{"formula": "otherwise H-covered Si0.5Ge0.5(001)-2×1, strained to the lattice of Si (−2.0%)", "case": "reaction SiH2Cl2(g) → SiH2Cl* + Cl* (dissociative adsorption) at the two atoms of one dimer (bare Ge and bare Ge), 2.36 nm² cell", "xc": "HSE06-D3(BJ)//r2SCAN+rVV10", "remark": "not checked against measurements; one random arrangement of the alloy", "adsorption energy before reaction (negative if bound) [eV]": -0.59, "reaction energy (from the separated reactants to the product) [eV]": -1.76}
{"formula": "In-Ga-O in the amorphous phase (In:Ga at. ratio 1:1)", "case": "In atom (bonded to 5 O at 2.05 to 2.25 Å), pristine structure from quench run 1", "xc": "r2SCAN", "remark": "such values missed their lab check, which had only other elements; a learned potential made the glass", "quadrupole coupling C_Q of ¹¹⁵In [MHz]": 343, "field-gradient asymmetry η": 0.58}
{"formula": "tantalum carbide", "sg": "#225", "case": "oxygen trapped by the tantalum vacancy, O coordinated to 5 Ta, host C in off-lattice positions", "xc": "PBEsol on rescaled r2SCAN geometries", "remark": "not checked against measurements", "binding energy of interstitial O to the vacancy (positive if they attract, without zero-point energy) [eV]": 3.58, "binding energy of interstitial O to the vacancy (positive if they attract, with zero-point energy from r2SCAN) [eV]": 3.64}
{"formula": "Si(100)-(2×1), with one H on each dimer atom", "case": "O atom (in C8H11O2Si; bonded to C and Si; one of 2 alike) of the adsorbed product of the step Si-H* + SiPh(OMe)3 → Si-SiPh(OMe)2* + MeOH, coverage 0.85 per nm²", "xc": "PBEsol ΔSCF on r2SCAN+rVV10 geometries", "remark": "not checked against measurements; the product may have lower forms", "core-level O 1s binding-energy shift (relative to O bonded to C and Si in gaseous SiPh(OMe)3) [eV]": -1.11}
{"formula": "the gas-phase reaction YCp3(NHMe2) → YCp3 + HNMe2", "xc": "PBE0-D3(BJ)", "remark": "not checked against measurements", "bond dissociation enthalpy at 298 K [kJ/mol]": 69.9, "reaction entropy at 298 K and 1 bar [J/(mol K)]": 167}
{"formula": "(111) SrO/BaO superlattice in the rock-salt structure", "case": "(m, n) = (1, 1) cation planes, stress σ = 0, SG R-3m, pc axes a ≤ b ≤ c", "xc": "LDA", "remark": "the same calculation in r2SCAN+rVV10 missed its lab check", "soft-mode frequency along a [cm-1]": 79, "soft-mode frequency along b [cm-1]": 79, "soft-mode frequency along c [cm-1]": 79, "soft-mode share of the ionic permittivity along a": 0.11, "soft-mode share of the ionic permittivity along b": 0.11, "soft-mode share of the ionic permittivity along c": 0.11}
{"formula": "silicon–chlorine bond scission in SiCl3-Cl on reaction with HF2⁻ under aqueous conditions", "case": "explicit solvation by 3 further H2O, 1 mol dm⁻³ etchant, by an associative mechanism", "xc": "r2SCAN-D4/SMD//B3LYP-D4", "remark": "this method missed its lab check", "Gibbs energy of the reactant complex relative to the separated reactants (25 °C) [kJ/mol]": 33.6, "Gibbs energy of the first transition state relative to the separated reactants (Si-F forms, 25 °C) [kJ/mol]": 45.3, "Gibbs energy of the intermediate relative to the separated reactants (adduct, 25 °C) [kJ/mol]": -24.5, "Gibbs energy of the second transition state relative to the separated reactants (Si-Cl breaks, 25 °C) [kJ/mol]": -11.0, "Gibbs energy of the product complex relative to the separated reactants (25 °C) [kJ/mol]": -87.2}
{"formula": "surface reaction Al(N(CH3)2)2(ads) + TaF5(ads) → Al(N(CH3)2)2F(ads) + TaF4(ads) on Al-terminated Al3Ta(110)", "xc": "harmonic transition-state theory on RPBE//rev-vdW-DF2", "log10 of the forward rate constant in s⁻¹ (200 °C, per site at unit coverages)": 10.2, "log10 of the forward rate constant in s⁻¹ (300 °C, per site at unit coverages)": 10.6, "log10 of the forward rate constant in s⁻¹ (400 °C, per site at unit coverages)": 10.9, "log10 of the backward rate constant in s⁻¹ (300 °C, per site at unit coverages)": 2.8}
{"formula": "monoclinic (P21/c) ZrO2 with La on 6.25% of the cation sites, Si on 3.12% of the cation sites and compensating vacancies on 1.56% of the O sites", "case": "stress-free, one quasi-random Zr29La2SiO63 cell", "xc": "LDA", "remark": "not checked against measurements", "shortest edge of the pseudocubic cell [Å]": 5.137, "middle edge of the pseudocubic cell [Å]": 5.199, "longest edge of the pseudocubic cell [Å]": 5.276}
{"formula": "polar o-phase (Pca21) HfO2 (001) film with 6 layers of metal ions and vacuum on both sides", "case": "polar axis: c, cell area: 26 Å², adsorbed H2O: 3 per face, H⁺ moved from positive to negative face: 1", "xc": "r2SCAN on r2SCAN+rVV10 geometries", "remark": "not checked against measurements; some molecules are loosely bound and turn easily; sensitive to the arrangement of H", "vacuum level at the polarization's positive face minus that at its negative face [eV]": 1.11}
{"formula": "scandium trialuminide", "sg": "#221", "case": "L12-ordered, fully relaxed [100] tensile test", "xc": "RPBE", "remark": "past the first instability in r2SCAN", "true tensile stress (at 15% tensile strain) [GPa]": 13.1, "true tensile stress (at 17.5% tensile strain) [GPa]": 13.8, "true tensile stress (at 20% tensile strain) [GPa]": 14.7, "true tensile stress (at 22.5% tensile strain) [GPa]": 15.4, "true tensile stress (at 25% tensile strain) [GPa]": 15.9, "true tensile stress (at 27.5% tensile strain) [GPa]": 16.2}
{"formula": "α-Ga2O3", "sg": "R-3c", "case": "Y on Ga's site, neutral", "xc": "r2SCAN", "on-site force constant of Y (softest direction) [eV/Å²]": 15.3, "on-site force constant of Y (intermediate direction) [eV/Å²]": 24.6, "on-site force constant of Y (stiffest direction) [eV/Å²]": 24.6}
{"formula": "amorphous In-Ga-Zn oxide (In:Ga:Zn = 3:1:2)", "case": "In atom (bonded to 5 O; 3.54 Å from the defect) at interstitial H (charge -1; as a hydroxyl; nearest metals Zn at 2.4 Å, Zn at 2.4 Å, Zn at 2.5 Å, In at 2.8 Å and In at 2.9 Å)", "xc": "r2SCAN", "remark": "not checked against measurements; a learned potential made the glass; metals trap two of the electrons, and in HSE06 such forms are almost never as stable as charge +1; without the cell's charged background, about 0.2 eV higher per unit of positive charge; with the core hole its sign may differ", "initial-state In 1s binding-energy shift (relative to its element's mean in the defect-free film) [eV]": -0.08, "initial-state In 1s binding-energy shift (relative to the same atom without the defect) [eV]": 0.16}
{"formula": "an isolated pair of neutral C and Mg atoms", "case": "lowest electronic state found, relative to the separate atoms", "xc": "scalar-relativistic LDA", "remark": "not checked against measurements", "interaction energy (0.7 Å apart) [eV]": 74.62, "interaction energy (0.8 Å apart) [eV]": 47.71, "interaction energy (0.9 Å apart) [eV]": 32.11, "interaction energy (1 Å apart) [eV]": 22.31, "interaction energy (1.1 Å apart) [eV]": 15.59, "interaction energy (1.2 Å apart) [eV]": 10.49}
{"formula": "SiCl4 adsorbed at the fluorinated (-111) face of monoclinic ZrO2, 18.0 F per square nanometre", "case": "molecularly adsorbed at 0.75 per nm²", "xc": "r2SCAN+rVV10", "remark": "the surface is metastable, as it has a lower form", "shortest nonbonded distance from adsorbate Cl to surface Zr [Å]": 3.76, "largest change in Si-Cl bond length on adsorption [Å]": 0.019}
{"formula": "the gas-phase dissociative ionization e⁻ + WO2Me2 → W(O)Me2⁺ + O + 2 e⁻", "xc": "ωB97M-V//ωB97X-D3(BJ)", "remark": "not checked against measurements", "thermochemical threshold energy at 0 K [eV]": 14.95}
{"formula": "the Σ17 (530)[001] symmetric tilt grain boundary in rock-salt MgO", "xc": "PBEsol", "remark": "from thin grains and few k-points, so it can be tenths of an eV off; a lower structure may exist", "highest occupied level relative to the bulk valence band maximum [eV]": 0.02, "lowest empty level relative to the bulk conduction band minimum [eV]": -1.22}
{"formula": "carbon", "sg": "#227", "case": "relaxed [100] tensile loading at a fixed hydrostatic pressure of 8 GPa, with the pressurized crystal as the stress and strain reference", "xc": "r2SCAN", "remark": "on a k-mesh that may miss the band edges", "calculated band gap (at 0% tensile strain) [eV]": 4.40, "calculated band gap (at 1% tensile strain) [eV]": 4.23, "calculated band gap (at 2.5% tensile strain) [eV]": 3.99, "calculated band gap (at 5% tensile strain) [eV]": 3.60, "calculated band gap (at 7.5% tensile strain) [eV]": 3.25, "calculated band gap (at 10% tensile strain) [eV]": 2.91}
{"formula": "isolated system of one neutral selenium atom and one neutral palladium atom", "case": "spin-polarized (unrestricted), lowest state found", "xc": "scalar-relativistic LDA", "remark": "the basis may hold a barely bound electron too tightly; unlike r2SCAN's", "net number of unpaired spins (0.35 Å apart)": 2}
{"formula": "α-cristobalite SiO2(101) with 4.9 single Si-OH groups per nm²", "case": "reaction O-AlMe(OiPr)* → O-AlHMe* + Me2C=O (β-hydride elimination; following O-H* + AlMe2(OiPr) → O-AlMe(OiPr)* + CH4; the grafted Al is bonded to one O and one OH of the surface), surface supercell of 1.63 nm²", "xc": "transition-state theory on r2SCAN+rVV10", "remark": "not checked against measurements; a higher saddle may lie on the way; the products lie above the transition state", "log10 of the rate constant of crossing the barrier in s⁻¹ (100 °C)": -16.7, "log10 of the rate constant of crossing the barrier in s⁻¹ (200 °C)": -10.3, "log10 of the rate constant of crossing the barrier in s⁻¹ (300 °C)": -6.1, "log10 of the rate constant of crossing the barrier in s⁻¹ (400 °C)": -3.1}
{"formula": "reaction WHF3(g) + e⁻ → WF3⁺(g) + H⁻(g) + e⁻", "xc": "PBE0-D3(BJ)//ωB97X-D3(BJ)", "remark": "not checked against measurements; a ground state's spin is unsure", "thermochemical threshold energy at 0 K [eV]": 10.68}
{"formula": "intermediate of the gas-phase ligand exchange Rh(CH2CHCHCH2)Cp + AlCl3 → Rh(CH2CHCHCH2)Cl + AlCpCl2", "case": "spin singlet, original and newly formed bonds coexisting", "xc": "PBE0-D3(BJ)//ωB97X-D3(BJ)", "remark": "not checked against measurements", "enthalpy at 298 K relative to the separated reactants [kJ/mol]": -34.6}
{"formula": "hydroxylated (111) surface of bixbyite-type In2O3 with a bridging OH coverage of 3.4 nm⁻²", "case": "O atom (in CH3O3S; bonded to S, and to In of the surface; one of 3 alike) of the adsorbed product of the step OH* + MeSO3H → O3SMe* + H2O, adsorption density 0.56 nm⁻²", "xc": "HSE06 ΔSCF on r2SCAN+rVV10 geometries", "remark": "not checked against measurements; the product may have lower forms", "core-level O 1s binding-energy shift (relative to O bonded to S in gaseous MeSO3H) [eV]": -1.56}
{"formula": "TiO2 (rutile phase, 16-f.u. supercell, 1 Ti replaced with Si)", "case": "stress-free, space group Fmm2, the ideal rutile cell's axes a ≤ b", "xc": "PBEsol", "remark": "not checked against measurements", "lattice constant a [Å]": 4.569, "lattice constant b [Å]": 4.569, "lattice constant c [Å]": 2.927, "volume per formula unit [Å³]": 30.56, "largest deviation of a cell angle from 90° [degrees]": 0.1}
{"formula": "clean TiN(100)", "case": "reaction SiMe3Cl → SiC3H9* + Cl* (SiMe3Cl = chlorotrimethylsilane), lateral cell area 1.16 nm², under 10 Pa of gas", "xc": "transition-state theory on rev-vdW-DF2//r2SCAN+rVV10", "remark": "this method missed its lab check on sticking probabilities; its electronic state is in doubt; with estimated vibrations", "log10 of the net rate per site in s⁻¹, ignoring competing reactions (150 °C)": -6.5, "log10 of the net rate per site in s⁻¹, ignoring competing reactions (250 °C)": -5.3, "log10 of the net rate per site in s⁻¹, ignoring competing reactions (350 °C)": -4.6, "log10 of the net rate per site in s⁻¹, ignoring competing reactions (450 °C)": -4.8}
{"formula": "the gas-phase reaction Sn(OEt)4 + NH3 → Sn(NH2)(OEt)3 + EtOH", "xc": "ωB97M-V//PBE0-D3(BJ)", "remark": "not checked against measurements; the saddle lies below the separated products; the barrier from the reactants' complex may be much higher", "activation enthalpy at 298 K (one step, from separated reactants) [kJ/mol]": 7.2, "Gibbs energy of activation at 298 K and 1 bar (one step, from separated reactants) [kJ/mol]": 56, "Gibbs energy of activation at 500 K and 1 bar (one step, from separated reactants) [kJ/mol]": 87, "Gibbs energy of activation at 700 K and 1 bar (one step, from separated reactants) [kJ/mol]": 118}
{"formula": "splitting of chemisorbed SiCl2F2 into adsorbed SiClF2 and a chlorine adatom on Si-terminated NiSi2(111)", "xc": "rev-vdW-DF2", "remark": "this method missed its lab check", "activation barrier from the adsorbed reactant [eV]": 0.62, "energy of the transition state relative to the gas-phase reactant [eV]": 0.30}
{"formula": "non-crystalline InGaZnO4 formed by cooling at 3 kelvin per picosecond", "case": "In atom (neighbours O at 2.08, 2.10, 2.14, 2.22, 2.37 and 2.48 Å; nearest metal Zn at 3.13 Å; 4.07 Å from the defect) at an O vacancy (charge +1; the missing O was bonded to 2 In, 1 Ga and 1 Zn; nearest metals Ga at 1.6 Å, Zn at 2.0 Å, In at 2.1 Å, In at 2.5 Å and Zn at 3.3 Å)", "xc": "HSE06 on r2SCAN geometries", "remark": "a learned potential made the glass; this form is never the stable one in HSE06", "net s spin on the atom (in its PAW sphere) [electrons]": -0.002, "net p spin on the atom (in its PAW sphere) [electrons]": -0.001, "net d spin on the atom (in its PAW sphere) [electrons]": 0.000}
{"formula": "gas-phase EI fragmentation pathway GeHCl + e⁻ → GeCl + H⁺ + 2e⁻", "xc": "CCSD(T)//ωB97X-D3(BJ)", "remark": "not checked against measurements", "thermochemical threshold energy at 0 K [eV]": 16.40}
{"formula": "rhombohedral InGaZnO4 (R3m) with Nb substituting for 25% of the Zn (3.1×10²¹ dopants per cm³)", "case": "crystal with separate Ga and Zn layers, neutral dopants in a periodic supercell, undoped r2SCAN lattice parameters, without SOC", "xc": "LAK on r2SCAN geometries", "remark": "not checked against measurements", "dopant scattering potential for electrons (rms matrix element times cell volume, between states 1.12 Å⁻¹ apart and 2.69 eV from the band edge) [eV Å³]": 20}
{"formula": "gas-phase dissociation InOCl⁺ → InO⁺ (as loosely held pieces) + Cl", "xc": "ωB97M-V//ωB97X-D3(BJ)", "remark": "not checked against measurements", "dissociation energy at 0 K [eV]": 2.71}
{"formula": "clean NiAl(110)", "case": "surface Al atom (bonded to 6 Ni and 2 Al, and to N of the adsorbate; 0.2 Å above the adsorbate-free surface's top heavy atom) beside intact adsorbed HNEtMe, adsorption density 1.08 nm⁻²", "xc": "r2SCAN ΔSCF on r2SCAN+rVV10 geometries", "remark": "its lab check passed, but had no case like this", "core-level Al 2p3/2 binding-energy shift (relative to the substrate's own line) [eV]": 0.29, "initial-state part of the Al 2p3/2 shift (relative to the substrate's own line) [eV]": 0.41, "final-state (screening) part of the Al 2p3/2 shift (relative to the substrate's own line) [eV]": -0.12}